First-principles data

Calculations on Al<sub>4</sub>As<sub>3</sub>BSb<sub>2</sub> (R3m, no. 160) with DFT (LDA) (remark: doubtful: it includes the strain energy of another functional's geometry) yield a formation energy per atom of -0.02 eV per atom.

Calculations on Br<sub>4</sub>Cl<sub>2</sub>HfRb<sub>2</sub> (C2/m, no. 12) with PET-MAD-S 1.6+D3(BJ) (machine-learned potential) yield a formation energy per atom of -2.17 eV per atom.